Task: estimate the DFT-r2SCAN result for V12Zn3Ge (Pmmm, #47).
Answer: plasma energy ħω_p 1.66 eV, vF,rms 1.23 ×10⁵ m/s, figure of merit ρ0λ 24.2 ×10⁻¹⁶ Ω m², smallest principal plasma frequency 1.61 eV, largest intraband plasma frequency 1.74 eV and best-axis ρλ 22.4 ×10⁻¹⁶ Ω m²

Task: estimate the DFT-r2SCAN result for FeCoP2 (Pmc21).
Answer: plasma energy ħω_p 2.78 eV, vF,rms 4.66 ×10⁵ m/s, figure of merit ρ0λ 30.7 ×10⁻¹⁶ Ω m², smallest principal plasma frequency 2.45 eV, largest intraband plasma frequency 3.24 eV and best-axis ρλ 20.3 ×10⁻¹⁶ Ω m²

Q: What does DFT-r2SCAN give for RaRh4O8 (R-3m, #166)?
A: The plasma energy ħω_p is 1.52 eV, the vF,rms is 1.80 ×10⁵ m/s, the figure of merit ρ0λ is 41.3 ×10⁻¹⁶ Ω m², the smallest principal plasma frequency is 0.18 eV, the largest intraband plasma frequency is 1.86 eV and the best-axis ρλ is 27.8 ×10⁻¹⁶ Ω m².

Q: What does DFT-r2SCAN give for NbNi4Zn3 (R-3m)?
A: The plasma energy ħω_p is 3.63 eV, the vF,rms is 3.16 ×10⁵ m/s, the figure of merit ρ0λ is 13.3 ×10⁻¹⁶ Ω m², the smallest principal plasma frequency is 3.54 eV, the largest intraband plasma frequency is 3.67 eV and the best-axis ρλ is 12.5 ×10⁻¹⁶ Ω m².

Q: What does DFT-r2SCAN give for Y5Ir4Ag (P4/mmm, #123)?
A: The plasma energy ħω_p is 3.88 eV, the vF,rms is 6.34 ×10⁵ m/s, the figure of merit ρ0λ is 22.0 ×10⁻¹⁶ Ω m², the smallest principal plasma frequency is 3.61 eV, the largest intraband plasma frequency is 4.00 eV and the best-axis ρλ is 20.4 ×10⁻¹⁶ Ω m².

Q: What does DFT-r2SCAN give for TmFe4Ge2 (Pnnm, #58)?
A: The plasma energy ħω_p is 3.09 eV, the vF,rms is 3.46 ×10⁵ m/s, the figure of merit ρ0λ is 20.2 ×10⁻¹⁶ Ω m², the smallest principal plasma frequency is 2.61 eV, the largest intraband plasma frequency is 3.45 eV and the best-axis ρλ is 18.5 ×10⁻¹⁶ Ω m².

Q: What does r²SCAN+U give for Ni2O(PO4) (Pnma, #62)?
A: The plasma energy ħω_p is 0.73 eV, the vF,rms is 0.97 ×10⁵ m/s, the figure of merit ρ0λ is 109 ×10⁻¹⁶ Ω m², the smallest principal plasma frequency is 0.56 eV, the largest intraband plasma frequency is 0.94 eV and the best-axis ρλ is 61.7 ×10⁻¹⁶ Ω m².

Task: estimate the r²SCAN+rVV10 result for BaMo6Te8 (R-3).
Answer: plasma energy ħω_p 1.13 eV, vF,rms 1.75 ×10⁵ m/s, figure of merit ρ0λ 77.3 ×10⁻¹⁶ Ω m², smallest principal plasma frequency 0.87 eV, largest intraband plasma frequency 1.24 eV and best-axis ρλ 66.6 ×10⁻¹⁶ Ω m²

Task: estimate the DFT-r2SCAN result for La6Ru2Zn (C2/m).
Answer: plasma energy ħω_p 2.87 eV, vF,rms 3.24 ×10⁵ m/s, figure of merit ρ0λ 20.3 ×10⁻¹⁶ Ω m², smallest principal plasma frequency 2.70 eV, largest intraband plasma frequency 2.99 eV and best-axis ρλ 18.5 ×10⁻¹⁶ Ω m²

Q: What does DFT-r2SCAN give for Zr3In3Al2 (P-62m, #189)?
A: The plasma energy ħω_p is 2.84 eV, the vF,rms is 3.63 ×10⁵ m/s, the figure of merit ρ0λ is 27.6 ×10⁻¹⁶ Ω m², the smallest principal plasma frequency is 1.40 eV, the largest intraband plasma frequency is 4.50 eV and the best-axis ρλ is 12.0 ×10⁻¹⁶ Ω m².

Q: What does r²SCAN+rVV10 give for Tl2PuSnS4 (P2/m, #10)?
A: The plasma energy ħω_p is 0.47 eV, the vF,rms is 1.23 ×10⁵ m/s, the figure of merit ρ0λ is 398 ×10⁻¹⁶ Ω m², the smallest principal plasma frequency is 0.38 eV, the largest intraband plasma frequency is 0.52 eV and the best-axis ρλ is 349 ×10⁻¹⁶ Ω m².

Q: What does DFT-r2SCAN give for LaMg2Pd (Cmcm, #63)?
A: The plasma energy ħω_p is 3.15 eV, the vF,rms is 4.06 ×10⁵ m/s, the figure of merit ρ0λ is 22.1 ×10⁻¹⁶ Ω m², the smallest principal plasma frequency is 2.00 eV, the largest intraband plasma frequency is 4.05 eV and the best-axis ρλ is 14.5 ×10⁻¹⁶ Ω m².

Q: What does DFT-r2SCAN give for Y2AgSn3 (Fmmm)?
A: The plasma energy ħω_p is 3.39 eV, the vF,rms is 5.65 ×10⁵ m/s, the figure of merit ρ0λ is 25.7 ×10⁻¹⁶ Ω m², the smallest principal plasma frequency is 3.01 eV, the largest intraband plasma frequency is 3.95 eV and the best-axis ρλ is 19.5 ×10⁻¹⁶ Ω m².

Q: What does DFT-r2SCAN give for Ti6In2N (I4/mmm, #139)?
A: The plasma energy ħω_p is 2.14 eV, the vF,rms is 2.31 ×10⁵ m/s, the figure of merit ρ0λ is 27.1 ×10⁻¹⁶ Ω m², the smallest principal plasma frequency is 2.11 eV, the largest intraband plasma frequency is 2.15 eV and the best-axis ρλ is 25.9 ×10⁻¹⁶ Ω m².

Q: What does DFT-r2SCAN give for Mn2RuSe4 (C2/m)?
A: The plasma energy ħω_p is 2.16 eV, the vF,rms is 3.25 ×10⁵ m/s, the figure of merit ρ0λ is 38.1 ×10⁻¹⁶ Ω m², the smallest principal plasma frequency is 1.78 eV, the largest intraband plasma frequency is 2.49 eV and the best-axis ρλ is 30.9 ×10⁻¹⁶ Ω m².

Q: What does DFT-r2SCAN give for HfNb3V8 (P3m1, #156)?
A: The plasma energy ħω_p is 2.52 eV, the vF,rms is 1.70 ×10⁵ m/s, the figure of merit ρ0λ is 14.4 ×10⁻¹⁶ Ω m², the smallest principal plasma frequency is 2.45 eV, the largest intraband plasma frequency is 2.56 eV and the best-axis ρλ is 13.6 ×10⁻¹⁶ Ω m².

Task: estimate the DFT-r2SCAN result for Sc3Ni2PdGa3 (P-62m, #189).
Answer: plasma energy ħω_p 3.85 eV, vF,rms 4.01 ×10⁵ m/s, figure of merit ρ0λ 14.6 ×10⁻¹⁶ Ω m², smallest principal plasma frequency 2.88 eV, largest intraband plasma frequency 5.29 eV and best-axis ρλ 7.50 ×10⁻¹⁶ Ω m²

Q: What does DFT-r2SCAN give for TaNi2B2 (I4/mmm, #139)?
A: The plasma energy ħω_p is 5.15 eV, the vF,rms is 4.86 ×10⁵ m/s, the figure of merit ρ0λ is 10.3 ×10⁻¹⁶ Ω m², the smallest principal plasma frequency is 4.18 eV, the largest intraband plasma frequency is 6.67 eV and the best-axis ρλ is 6.48 ×10⁻¹⁶ Ω m².

Q: What does DFT-r2SCAN give for Zr4MoAl3 (P4/mmm, #123)?
A: The plasma energy ħω_p is 2.17 eV, the vF,rms is 2.48 ×10⁵ m/s, the figure of merit ρ0λ is 28.7 ×10⁻¹⁶ Ω m², the smallest principal plasma frequency is 1.45 eV, the largest intraband plasma frequency is 2.45 eV and the best-axis ρλ is 22.3 ×10⁻¹⁶ Ω m².

Task: estimate the DFT-r2SCAN result for BaPd5Au7 (Imm2).
Answer: plasma energy ħω_p 3.83 eV, vF,rms 5.02 ×10⁵ m/s, figure of merit ρ0λ 18.4 ×10⁻¹⁶ Ω m², smallest principal plasma frequency 3.55 eV, largest intraband plasma frequency 3.97 eV and best-axis ρλ 16.0 ×10⁻¹⁶ Ω m²

Q: What does DFT-r2SCAN give for Sr2MgPt4Zn3 (P-4m2, #115)?
A: The plasma energy ħω_p is 4.03 eV, the vF,rms is 5.95 ×10⁵ m/s, the figure of merit ρ0λ is 20.9 ×10⁻¹⁶ Ω m², the smallest principal plasma frequency is 3.51 eV, the largest intraband plasma frequency is 4.27 eV and the best-axis ρλ is 18.8 ×10⁻¹⁶ Ω m².

Task: estimate the DFT-r2SCAN result for Ba3Ga2Ge2 (C2/m, #12).
Answer: plasma energy ħω_p 2.06 eV, vF,rms 3.20 ×10⁵ m/s, figure of merit ρ0λ 39.2 ×10⁻¹⁶ Ω m², smallest principal plasma frequency 1.50 eV, largest intraband plasma frequency 2.41 eV and best-axis ρλ 30.0 ×10⁻¹⁶ Ω m²

Task: estimate the DFT-r2SCAN result for Ca5Au4Ga (P4/mmm, #123).
Answer: plasma energy ħω_p 5.81 eV, vF,rms 7.50 ×10⁵ m/s, figure of merit ρ0λ 12.0 ×10⁻¹⁶ Ω m², smallest principal plasma frequency 4.91 eV, largest intraband plasma frequency 6.21 eV and best-axis ρλ 10.2 ×10⁻¹⁶ Ω m²

Q: What does DFT-r2SCAN give for Y4CuBi (P21/m, #11)?
A: The plasma energy ħω_p is 1.60 eV, the vF,rms is 2.17 ×10⁵ m/s, the figure of merit ρ0λ is 45.2 ×10⁻¹⁶ Ω m², the smallest principal plasma frequency is 1.56 eV, the largest intraband plasma frequency is 1.67 eV and the best-axis ρλ is 42.4 ×10⁻¹⁶ Ω m².